| Compound | Space group | System | measured | Functional | Calculated energy band gap [eV] |
|---|---|---|---|---|---|
| MgPd6Al | No. 123 | - | - | r2SCAN meta-GGA | 0.00 |
| PbCd2ZnSe4 | No. 6 | Pm atomic arrangement with 62% mixed pairs | - | r2SCAN meta-GGA | 1.06 |
| Pd2S3 | No. 166 | - | - | optB88-vdW | 0.00 |
| Cd2Hg2S3Se | No. 6 | -2.25% biaxial strain parallel to (010), zero out-of-plane strain | - | HSE06 hybrid DFT | 1.06 |
| Sr2Cr2O5 | No. 47 | non-spin-polarized | - | r2SCAN meta-GGA | 0.00 |
| Sc6AlGaO | P42/mmc | - | - | r2SCAN meta-GGA | 0.00 |
| NaHgTe | No. 12 | - | - | r2SCAN meta-GGA | 1.27 |
| BaCa5O6 | No. 12 | under biaxial strain of +3% in the (001) plane | - | r2SCAN meta-GGA | 3.73 |
| Mg4ZnCdO6 | No. 5 | uniaxial strain ∥ [010]: +1% | - | GLLB-SC | 4.06 |
| delta-oxovanadium(V) phosphate | - | uniaxial strain ∥ [001]: +1% | - | HSE06 hybrid DFT | 3.40 |
| In3GaTeS3 | Pm | +0.5% biaxial strain in the (001) plane | - | HSE06 hybrid DFT | 1.84 |
| SrCu2GeS4 | No. 154 | +4.5% strain along [11-20], no Poisson relaxation | unstrained SrCu2GeS4 (trigonal): band gap = 2.8 eV | HSE06 hybrid DFT | 2.34 |
| RaVF6 | R-3m | - | - | revM06 | 6.02 |
| Ta3WB3 | No. 160 | uniaxial strain ∥ [0001]: +2.25% | - | GGA-PBEsol | 0.00 |
| Hf3Zr2RuN6 | No. 156 | - | - | HSE06 hybrid DFT | 0.00 |
| Sc3Au2Al4 | No. 12 | same cell size and shape as Sc3Au2Ga4 | - | HSE06 hybrid DFT | 0.00 |